First-principles data

1. ScAl (Pm$\bar{3}$m), Re diffusion by exchange with a vacancy, starting from an Re_Sc–V_Sc pair, whose minimum-energy arrangement puts Re on the Al sublattice: DFT-r2SCAN (remark: this method missed its lab check) activation energy for diffusion with a frozen-in vacancy concentration 1.22 eV
2. Nb$_{4}$N$_{3}$ (I4/mmm), K diffusion by exchange with a vacancy, substituting for Nb, as a complex with a vacant Nb site: optB86b-vdW on r2SCAN geometries (remark: the same calculation in r2SCAN missed its lab check) activation energy for diffusion with a frozen-in vacancy concentration 3.38 eV
3. ZrN (Fm-3m), In migration by the vacancy mechanism, on N's site, paired with a vacancy of N: DFT-r2SCAN (remark: this method missed its lab check) activation energy for diffusion with a frozen-in vacancy concentration 2.96 eV
4. Mo3Si (Pm-3n), Re migration by the vacancy mechanism, on Mo's site, paired with a vacancy of Mo: optB86b-vdW on r2SCAN geometries (remark: the same calculation in r2SCAN missed its lab check) activation energy for diffusion with a frozen-in vacancy concentration 2.72 eV
5. RuSi (Pm-3m), Cu migration by the vacancy mechanism, on Ru's site, paired with a vacancy of Ru: DFT-r2SCAN (remark: this method missed its lab check; an upper bound) activation energy for diffusion with a frozen-in vacancy concentration 3.62 eV
6. W$_{2}$C (P$\bar{3}$1m), Ca diffusion by exchange with a vacancy, substituting for W, as a complex with a vacant W site: RPBE on r2SCAN geometries (remark: the same calculation in r2SCAN missed its lab check) activation energy for diffusion with a frozen-in vacancy concentration 2.92 eV
7. NbAl$_{3}$ (I4/mmm), Mn diffusion by exchange with a vacancy, substituting for Al, as a complex with a vacant Al site: optB86b-vdW on r2SCAN geometries (remark: the same calculation in r2SCAN missed its lab check) activation energy for diffusion with a frozen-in vacancy concentration 1.25 eV
8. IrO$_{2}$ (P4$_{2}$/mnm), Na diffusion by exchange with a vacancy, substituting for Ir, as a complex with a vacant Ir site: PBEsol on r2SCAN geometries (remark: the same calculation in r2SCAN missed its lab check; a structure wasn't relaxed in its final electronic state; a saddle isn't fully relaxed) activation energy for diffusion with a frozen-in vacancy concentration 3.90 eV
9. NbC (Fm$\bar{3}$m), Ga diffusion by exchange with a vacancy, substituting for C, as a complex with a vacant C site: DFT-r2SCAN (remark: this method missed its lab check) activation energy for diffusion with a frozen-in vacancy concentration 2.72 eV
10. Nb$_{2}$N (P$\bar{3}$1m), Cr diffusion by exchange with a vacancy, substituting for Nb, as a complex with a vacant Nb site: RPBE on r2SCAN geometries (remark: the same calculation in r2SCAN missed its lab check) activation energy for diffusion with a frozen-in vacancy concentration 2.39 eV
11. NbN (P$\bar{6}$m2), La diffusion by exchange with a vacancy, substituting for Nb, as a complex with a vacant Nb site: DFT-r2SCAN (remark: this method missed its lab check) activation energy for diffusion with a frozen-in vacancy concentration 1.87 eV